DFT results

Task: estimate the rVV10 result for Mn15FeAl16 [Fm-3m].
Answer: density of states within about 0.4 eV of the Fermi energy 0.924 states/eV per atom, degree of spin polarisation around E_F -73.33 % and highest spin moment of any atom 2.104 μ_B

Task: estimate the OFR2 result for Ti5In [P-62m].
Answer: density of states within about 0.4 eV of the Fermi energy 1.131 states/eV per atom

Q: What does PBEsol give for IrCo2Ga [F-43m]?
A: The density of states within about 0.4 eV of the Fermi energy is 1.082 states/eV per atom, the degree of spin polarisation around E_F is -65.28 % and the highest spin moment of any atom is 1.754 μ_B.

Q: What does BEEF-vdW give for AmBi [R-3m]?
A: The density of states within about 0.4 eV of the Fermi energy is 2.011 states/eV per atom and the highest spin moment of any atom is 6.574 μ_B.

Q: What does HSE06 give for a neutral Ta interstitial in TaNb5C3 [R3] (36-atom cell) (remark: doubtful: the average over energy may be far from the value at the Fermi level itself, and can even change the other way)?
A: The density of states within about 0.4 eV of the Fermi energy is 0.303 states/eV per atom.

Q: What does r2SCAN give for Ca3Au8Si3 [P-1]?
A: The density of states within about 0.4 eV of the Fermi energy is 0.342 states/eV per atom.

Task: estimate the PBEsol+SOC result for As-site Al (Al_As) in CeNiAs [P-6m2] (1 in every 8 substituted).
Answer: density of states within about 0.4 eV of the Fermi energy 2.363 states/eV per atom, total spin moment m_s of the cell 3.093 μ_B, highest spin moment of any atom 0.364 μ_B and maximum absolute m_orb over all atomic sites 0.225 μ_B

Q: What does HSE06 give for K3ZrNb2O9 [P-3m1]?
A: The density of states within about 0.4 eV of the Fermi energy is 0.342 states/eV per atom.

Q: What does r2SCAN give for Pd3AgAu4In4 [P3m1]?
A: The density of states within about 0.4 eV of the Fermi energy is 0.320 states/eV per atom.

Q: What does PBEsol give for a neutral Se vacancy in ScGeSe [P4/nmm] (24-atom cell)?
A: The density of states within about 0.4 eV of the Fermi energy is 0.338 states/eV per atom.

Q: What does LDA give for a neutral vacancy on the Sn sublattice (V_Sn) (site 5 of 6) in ordered Sn0.6Si0.4 [Cm] (30-atom simulation cell)?
A: The density of states within about 0.4 eV of the Fermi energy is 0.236 states/eV per atom.

Task: estimate the SCAN+rVV10 result for a neutral vacancy on the Ta sublattice (V_Ta) in TaWCr4 [F-43m] (24-atom simulation cell).
Answer: density of states within about 0.4 eV of the Fermi energy 0.835 states/eV per atom

Q: What does HSE06 give for Co-site Ni (Ni_Co) (site 8 of 9) in Co9Ag7 [P3m1] (11.1% Ni doping) (remark: doubtful: the cell isn't fully relaxed)?
A: The density of states within about 0.4 eV of the Fermi energy is 0.290 states/eV per atom, the degree of spin polarisation around E_F is -22.44 %, the total spin moment m_s of the cell is 17.77 μ_B and the highest spin moment of any atom is 2.336 μ_B.

Q: What does HISS give for a neutral vacancy on the Se sublattice (V_Se) (site 5 of 9) in Hf4TaSSe9 [P1] (30-atom simulation cell)?
A: The density of states within about 0.4 eV of the Fermi energy is 0.083 states/eV per atom.

Task: estimate the HSE06 result for MnCoAl12 [Amm2].
Answer: density of states within about 0.4 eV of the Fermi energy 0.250 states/eV per atom

Task: estimate the MN15-L result for Fe5GaP [P4/mmm].
Answer: density of states within about 0.4 eV of the Fermi energy 0.629 states/eV per atom, degree of spin polarisation around E_F -45.31 % and highest spin moment of any atom 2.837 μ_B

Q: What does PBEsol give for N-site S (S_N) (site 5 of 6) in HfZr4NbN6 [P3m1] (1 in every 18 substituted)?
A: The density of states within about 0.4 eV of the Fermi energy is 0.351 states/eV per atom.

Task: estimate the r2SCAN result for Si substituting for C in V4SnC2Se [P-6m2] (1 in 8).
Answer: density of states within about 0.4 eV of the Fermi energy 0.666 states/eV per atom

Q: What does PBEsol give for Rh2NiAl [P4/mmm]?
A: The density of states within about 0.4 eV of the Fermi energy is 0.997 states/eV per atom.

Q: What does r2SCAN give for Sr-site Ba (Ba_Sr) in Sr2MnCu3Ge4 [C222] (1 in every 6 substituted)?
A: The density of states within about 0.4 eV of the Fermi energy is 0.396 states/eV per atom, the degree of spin polarisation around E_F is 13.39 %, the total spin moment m_s of the cell is 9.911 μ_B and the highest spin moment of any atom is 3.824 μ_B.

Q: What does r2SCAN give for neutral antisite Ga on the C sublattice (Ga_C) in Hf3GaC2 [P6_3/mmc] (36-atom simulation cell)?
A: The density of states within about 0.4 eV of the Fermi energy is 0.277 states/eV per atom.

Task: estimate the optPBE-vdW result for a neutral interstitial N atom (N_i) in Y4PdGa12 [Im-3m] (34-atom simulation cell).
Answer: density of states within about 0.4 eV of the Fermi energy 0.288 states/eV per atom

Q: What does r2SCAN+SOC give for a neutral vacancy on the Sc sublattice (V_Sc) in ScPtPd2 [P4/mmm] (32-atom simulation cell)?
A: The density of states within about 0.4 eV of the Fermi energy is 0.792 states/eV per atom.

Task: estimate the optB88-vdW result for Sb-site Si (Si_Sb) in Hf2Sb [I4/mmm] (1 in every 16 substituted).
Answer: density of states within about 0.4 eV of the Fermi energy 0.686 states/eV per atom

Q: What does r2SCAN give for a neutral vacancy on the Pd sublattice (V_Pd) in Sc3Pd2In3 [P-62m] (24-atom simulation cell)?
A: The density of states within about 0.4 eV of the Fermi energy is 0.599 states/eV per atom.

Q: What does LAK give for neutral antisite Cr on the Al sublattice (Cr_Al) in Cr6AlP [Pm-3] (32-atom simulation cell)?
A: The density of states within about 0.4 eV of the Fermi energy is 0.736 states/eV per atom.

Q: What does MN15-L give for Ir-site In (In_Ir) in IrSn2 [Fm-3m] (1 in every 8 substituted)?
A: The density of states within about 0.4 eV of the Fermi energy is 0.338 states/eV per atom.

Q: What does PBEsol give for In substituting for Ge (site 4 of 12) in SnGe6Si [Cm] (1 in 36)?
A: The density of states within about 0.4 eV of the Fermi energy is 0.101 states/eV per atom.

Task: estimate the r2SCAN+SOC result for SnSi5C3Ge3 [Pmm2].
Answer: density of states within about 0.4 eV of the Fermi energy 0.076 states/eV per atom

Task: estimate the HSE06 result for a neutral Ni vacancy in NiAg2Cu5 [Pmmm] (32-atom cell).
Answer: density of states within about 0.4 eV of the Fermi energy 0.260 states/eV per atom

Task: estimate the rVV10 result for HfMo2Ti2S5Se5 [Cm].
Answer: density of states within about 0.4 eV of the Fermi energy 0.566 states/eV per atom, degree of spin polarisation around E_F 7.22 % and highest spin moment of any atom 0.564 μ_B

Q: What does r2SCAN give for MgNiIn [Pnma]?
A: The density of states within about 0.4 eV of the Fermi energy is 0.458 states/eV per atom.